First-principles data

| compound | system | theory | remark | ΔE_vac relative to the adsorbate-free surface [eV] |
|---|---|---|---|---|
| Si0.5Ge0.5(100)-(2×1):Cl with one Cl per dimer atom | adsorbed atomic O, surface coverage 0.82 nm⁻² | r²SCAN on r²SCAN+rVV10 geometries | one random arrangement of the alloy; a bond of the surface opens | 0.00 |
| adsorbate-free Si(111) (2×2) surface with adatoms and rest atoms | reacted BCl3 (split into BCl2 (on Si) and Cl (on Si)), surface coverage 0.65 nm⁻² | r²SCAN on r²SCAN+rVV10 geometries | the real surface's full reconstruction is left out; other products may be lower | 0.12 |
| pristine (-111) facet of m-HfO2 | reacted TaF5 (split into F4Ta (on Hf and O) and F (on Hf)), surface coverage 0.76 nm⁻² | r²SCAN on r²SCAN+rVV10 geometries | other products may be lower | 0.90 |
| (0001)-oriented AlN with three-quarters of a monolayer of fluorine atoms, referenced to the topmost aluminum layer | intact adsorbed HNMe2, surface coverage 1.00 nm⁻² | r²SCAN on r²SCAN+rVV10 geometries | the slab has an unscreened polarization field; a bond of the surface opens | 0.34 |
| amorphous Ta2O5 with 4.7 OH per nm² | adsorbed product of the step O-H* + AlMe2(OiPr) → O-AlMe(OiPr)* + CH4, coverage 0.79 per nm² | r²SCAN on r²SCAN+rVV10 geometries | one small patch, and a learned potential made the glass; the surface is metastable, as it has a lower form; the product may have lower forms | 0.30 |
| Ge(100)-(2×1) slab with one OH at the same end of every dimer in a row and one H at the opposite end | reacted HCl (split into Cl (on Ge) and H2O (with OH from the slab, with no bond to the surface)), surface coverage 0.78 nm⁻² | r²SCAN on r²SCAN+rVV10 geometries | other products may be lower | 0.11 |
| α-cristobalite SiO2(101) with 4.9 single silanols per nm² | adsorbed product of the step O-W(NtBu)2(NMe2)* + O3 → O-W(NtBu)2(NMeCH2-OOOH)* (earlier: W(NtBu)2(NMe2)2 binds at O-H and loses NMe2 as HNMe2), coverage 0.61 per nm² | r²SCAN on r²SCAN+rVV10 geometries | the product may have lower forms | -0.64 |
| bare (010) β-Ga2O3 | reacted SiH(NMe2)3 (split into C4H12N2Si (on Ga and O), H (on Ga) and C2H6N (on Ga)), surface coverage 0.73 nm⁻² | r²SCAN on r²SCAN+rVV10 geometries | the surface is metastable, as it has a lower form; other products may be lower | -1.14 |